[PBEsol+DMFT] Fe3ZnSb8 (P2/m), Sn substituting for Sb (site 2 of 4), 1 in 16: largest persistent d-electron local moment in the paramagnet = 0.740 Bohr magnetons, max. instantaneous d moment = 1.788 Bohr magnetons
[vdW-DF] Lu₂O₅Ti (001) (#63), 5.1 Å thick film: ionisation energy = 4.3 eV
[hybrid DFT (HSE06)] MgCuP (P63mc), (11-20) surface, 9.9 Å film (remark: doubtful: the cells may differ in a second way, such as a distortion that only some of them made, so their differences needn't come from the stated change): conduction band minimum below the vacuum level = 3.0 eV
[DFT (r2SCAN)] Au₂SnY₂ (#136), neutral Au self-interstitial (Auᵢ), calculated in a cell of 40 atoms: density of states N(E) averaged over approximately EF ± 0.4 eV = 0.420 states/eV per atom
[v2-sregTM] OTi₂Zn (001) (#63), 6.2 Å thick film: density of states N(E) averaged over approximately EF ± 0.2 eV = 0.758 states/eV per atom
[DFT (PBEsol)] La₈Pd₅Pt (#82), neutral Pd monovacancy (V_Pd) (site 1 of 2), supercell size: 28 atoms, reference: pure elements: formation energy E_f = 1.7 eV
[DFT (PBEsol)] Cr₄HfTa₄Ti₃ (#10): polycrystalline P-wave velocity = 4.922 km/s, polycrystalline transverse sound velocity = 2.353 km/s, θD^el = 317.2 K
[PET-MAD-S 1.6+D3(BJ) (machine-learned potential)] Al2Ga4AsP5 (P1): formation energy per atom = -0.6 eV per atom
[DFT (PBEsol)] BiISr₂, (112̄0) surface slab, film thickness ~10 Å, plane indexed on the ordered lattice, P replacing the outermost Bi atoms: average nearest-neighbor distance ⟨dNN⟩ = 3.031 Å, vertical height h between the lowest and highest atoms = 6.950 Å, dNN between a substituted site and the rest of the film = 2.857 Å
[r2SCAN+D3(BJ)-ATM] MoV₁₀ (100) (#12), 5.3 Å thick film: E_surf = 3.3 J/m^2
[DFT (r2SCAN)] Co₃Ni₆Rh₃Zr₄ (#69) (remark: doubtful: it includes the strain energy of another functional's geometry): formation energy per atom = -0.4 eV per atom
[PBEsol+D3(BJ)] Br₃ClCs₂Hg (#71): direction-averaged hole mass mh (harmonic mean) = 0.726 m_0
[r2SCAN+rVV10] O₃SnZr (#148): cell parameter a = 5.425 Å, unit-cell edge length c = 20.28 Å
[DFT (PBEsol)] LiPo₂Y (#166): C13 = 20.03 GPa, C33 = 52.10 GPa, C44 = 18.02 GPa, Poisson's ratio νH in the Hill approximation = 0.253, polycrystalline P-wave velocity = 2.882 km/s, polycrystalline transverse sound velocity = 1.657 km/s
[hybrid DFT (HSE06)] Rb4Cd4O2Se3S (P1): formation energy per atom = -1.1 eV per atom
[DFT (r2SCAN)] AsBiSe (110) (#62), 8.7 Å thick film: conduction band minimum below the vacuum level = 3.8 eV
[DFT (r2SCAN)] BaGe₃Mg₄ (#123), neutral Ge monovacancy (V_Ge) (5-fold site), supercell size: 32 atoms, reference: pure elements: formation energy E_f = 2.1 eV
[DFT (PBEsol)] Cr₄FeIr₄ (#44): K0 = 328 GPa
[r2SCAN+SOC] Ge4S2SeTe (R3m), neutral S-on-Se antisite, 32-atom cell, from the pure elements (remark: doubtful: it includes the strain energy of another functional's geometry): formation energy E_f = 0.0 eV
[DFT (r2SCAN)] Ca₂Ni (001) (#63), 4.0 Å thick film: E_vac − EF = 2.4 eV
[DFT (r2SCAN)] As₂GaIn (#26): atomic volume = 26 Å3/atom
[GAM] Pb₄Se₅Sn (100) (#71), 4.3 Å thick film (remark: doubtful: it includes the strain energy of another functional's geometry): E_surf = 0.1 J/m^2
[rev-vdW-DF2] AgCuO2 (P21/c), (010) surface, 4.9 Å film (remark: doubtful: it includes the strain energy of another functional's geometry): E_surf = 1.2 J/m^2
[MACE-MPA-0 (machine-learned potential)] Si₄Ta₃Zr₂ (010) (#14), 6.8 Å thick film: E_surf = 2.4 J/m^2